DFT results

- RuTi (Pm-3m), cleavage on the (110) plane, cut between atomic planes 2.17 Å apart, with Ru and Ti outermost on both sides: r2SCAN meta-GGA broken-bond density 60.2 per nm², elastic stiffness C′_33 (x′_3 along the plane normal) 379 GPa
- TiSi (No. 62), cleavage along the (011) plane, FeB prototype, lattice setting b < c < a, cleavage between planes spaced 0.62 Å, both surfaces ending in Si: r2SCAN meta-GGA broken-bond density 34.9 per nm², elastic stiffness C′_33 (x′_3 along the plane normal) 288 GPa
- Si (No. 227), cleavage along the (310) plane, each fracture surface keeps part of the same atomic plane: r2SCAN meta-GGA (remark: this cut was chosen for its relaxed work, and a flat one may break fewer bonds) broken-bond density 12.8 per nm²